Computed values

Crystal & Space group & Method & Result \\
\hline
Rb₂PbCeS₄ & P2/m, no. 10 & r2SCAN+rVV10 & electron effective mass 19.00 m_0 \\
ScInTe₃ & Cmc2₁, no. 36 & r2SCAN+rVV10 & conduction-band mass along the layers 0.35 m_0; density of states effective mass for electrons 2.2 m_0; N_c at room temperature 8.3e+19 per cm³; ΔE to next CB 0.00 eV; hole mass 0.55 m_0; effective hole mass in the layer plane 0.70 m_0 \\
Ti₄Ni₂Pd₃ & C2/m, no. 12 & r2SCAN & Ni magnetic moment 0.06 Bohr magnetons \\
Sr2Pd4Si3 & Cmce & r2SCAN & average volume per atom 18.3 Å^3/atom \\
BaNpO2(PO4)·H2O & P21/c & r2SCAN & calculated smallest direct gap 1.86 eV; bandgap calculated with spin–orbit coupling (SOC) 1.67 eV \\
BaCoGe2 & Cmcm & r2SCAN & density of states at the Fermi level 0.40 per eV per atom \\
LaGd₂Mg₃Ir₃ & Amm2, no. 38 & r2SCAN & net spin moment 0.00 μ_B/atom \\
PtCuAu₂ & P4/mmm, no. 123 & r2SCAN & free-carrier plasma energy without interband screening 6.87 eV; lowest principal unscreened plasma frequency 6.75 eV; position of the lowest plasmon resonance 22.00 eV; −ε′/ε″ (633 nm) 0.49; total solar absorptance of an opaque surface 33 %; visible light transmittance of a 10 nm film 27 % \\
Sc₄SiSb & P2₁/m, no. 11 & r2SCAN & interstitial electron count per f.u. 0.30 \\
FrK₄I₅ & Immm, no. 71 & r2SCAN+rVV10 & K 3p PDOS per atom integrated over occupied states 6.0; DOS-weighted average of E − E_VBM over occupied K 3p states -12.37 eV; I 5p PDOS per atom integrated over occupied states 5.7; DOS-weighted average of E − E_VBM over occupied I 5p states -0.54 eV \\
Ca₂Pd₄Sn₃Ge & P4̄m2, no. 115 & r2SCAN & intensity reflection coefficient at 450 nm 45 %; intensity reflection coefficient at 550 nm 68 %; intensity reflection coefficient at 633 nm 74 %; intensity reflection coefficient at 650 nm 74 % \\
Hf2PdZn3 & P6/mmm & r2SCAN & Hf-5d N(E_F) per eV per Hf atom 1.21; Pd-4d N(E_F) per eV per Pd atom 0.28; Zn-3d N(E_F) per eV per Zn atom 0.020 \\